| crystal | space group | case | method | remark | relative total energy (R3m phase taken as zero) [meV per atom] |
|---|---|---|---|---|---|
| wurtzite SiC | - | wurtzite starting geometry | PBE | doubtful: it includes the strain energy of another functional's geometry | -745.4 |
| CdMgTe2 | I-42d | - | PBE | - | -0.09 |
| ZnMgO2 | P3m1 | - | WC | doubtful: it includes the strain energy of another functional's geometry | -15.37 |
| zincblende ZnS | F-43m | - | vdW-DF-cx | - | 0.21 |
| WS2 | Pa-3 | - | WC | doubtful: it includes the strain energy of another functional's geometry | 658.6 |
| Cd2SeTe | P3m1 | - | revPBE | - | 2.44 |
| tetragonal TiBaO3 | - | - | PBE | - | 2.91 |
| BN | P-6m2 | - | PET-OMAD-S (machine-learned potential) | doubtful: it includes the strain energy of another functional's geometry | 1.03 |
| BiSb | P63/mmc | - | WC | doubtful: it includes the strain energy of another functional's geometry | 80.40 |
| SiSn | Pm-3m | - | revTPSS | doubtful: it includes the strain energy of another functional's geometry | 146.5 |
| CuAsSe2 | P-4m2 | - | PET-OMAD-S (machine-learned potential) | - | -15.16 |